Calculated properties

WC run on BaPdGe2(11-20) surface [R-3m], 8.6 Å slab finished: E_vac − E_F = 3.3 eV
r²SCAN+SOC run on Pt3Cu2In [Cmmm], (010) surface, 18.1 Å film finished: E_vac − E_F = 4.8 eV
r2SCAN run on Sb2SSeTe, Pb substituting for Sb (site 4 of 6) in a sheet, 1 in 18 (remark: doubtful: the cells may differ in a second way, such as a distortion that only some of them made, so their differences needn't come from the stated change) finished: E_vac − E_F = 5.8 eV
MGGAC run on VWMo2Si8(010) surface [Cmm2], 7.8 Å slab finished: E_vac − E_F = 4.7 eV
r2SCAN run on Hf3CuC [Cmcm], (110) surface, 9.5 Å film finished: E_vac − E_F = 3.2 eV
r2SCAN run on LaIn3Bi2 [C2/c], (001) surface, 13.8 Å film finished: E_vac − E_F = 4.1 eV
PBEsol run on SrFeB(100) surface [P4/nmm], 9.2 Å slab finished: E_vac − E_F = 3.1 eV
r²SCAN+rVV10 run on Ni2AgIn [P-3m1], (10-10) surface, 14.6 Å film finished: E_vac − E_F = 4.2 eV
WC run on HfPo [P63/mmc], (11-20) surface, 5.6 Å film finished: E_vac − E_F = 3.7 eV
HISS run on WIrRh(010) surface [P21/m], 4.3 Å slab finished: E_vac − E_F = 5.2 eV
PBEsol run on Sr2PtIn6 [P-3m1], (10-10) surface, 11.4 Å film finished: E_vac − E_F = 3.2 eV
PBEsol run on V2Pd3(001) surface [Cmcm], 6.5 Å slab (remark: doubtful) finished: E_vac − E_F = 4.9 eV
r²SCAN+SOC run on Pt6Ag5(100) surface [C2/m], 14.7 Å slab finished: E_vac − E_F = 5.2 eV
vdW-DF3-opt2 run on Ti6N2O [P-31m], (10-10) surface, 17.8 Å film finished: E_vac − E_F = 3.5 eV
r²SCAN+D3(BJ) run on Ta3VN4(11-20) surface [P-6m2], 7.2 Å slab (remark: doubtful) finished: E_vac − E_F = 4.3 eV
PBEsol run on TaFeB [P-62m], (10-10) surface, 15.3 Å film finished: E_vac − E_F = 3.9 eV
PBEsol run on AgP2VS6, neutral antisite P on the S sublattice (P_S) (site 2 of 3) in a sheet, 20-atom host supercell (remark: not the ground state) finished: E_vac − E_F = 5.5 eV
HSE06 run on ScV2(110) surface [I4/mmm], 4.5 Å slab finished: E_vac − E_F = 2.9 eV
HSE06 run on Ag7Cu2(10-10) surface [P-3m1], 9.8 Å slab finished: E_vac − E_F = 4.2 eV
PBEsol run on Ca2RhIn3(10-10) surface [P63/mmc], 10.2 Å slab finished: E_vac − E_F = 3.2 eV
r2SCAN run on UNCl [P4/nmm], (100) surface, 11.4 Å film (remark: doubtful) finished: E_vac − E_F = 3.3 eV
HSEsol run on GaSn2Sb(110) surface [I-42d], 11.2 Å slab finished: E_vac − E_F = 4.3 eV
r²SCAN+SOC run on Ti3Ge(001) surface [Cmcm], 9.1 Å slab finished: E_vac − E_F = 4.2 eV
r²SCAN+rVV10 run on Sc5Co4Cu [P4/mmm], (110) surface, 4.3 Å film finished: E_vac − E_F = 3.3 eV
HSE06 run on RuNi3Cu2 [P3m1], (11-20) surface, 6.3 Å film (remark: doubtful) finished: E_vac − E_F = 4.3 eV
HSE06 run on WCo(10-10) surface [R-3m], 3.9 Å slab finished: E_vac − E_F = 4.3 eV
r2SCAN run on IrNi3CuAl5 [P4mm], (110) surface, 6.2 Å film finished: E_vac − E_F = 4.8 eV
r²SCAN+SOC run on MgIr2 [P63/mmc], (10-10) surface, 13.4 Å film finished: E_vac − E_F = 4.2 eV
HISS run on Ge2C(110) surface [I41/amd], 7.4 Å slab finished: E_vac − E_F = 5.4 eV
PBEsol run on TiW2NbO8(010) surface [Imm2], 3.4 Å slab finished: E_vac − E_F = 5.2 eV
vdW-DF3-opt1 run on Hf2TaNi(110) surface [P4/mmm], 13.2 Å slab finished: E_vac − E_F = 4.3 eV
vdW-DF-cx run on Fe3Pt2Ni(101) surface [P4/mmm], 10.3 Å slab finished: E_vac − E_F = 4.4 eV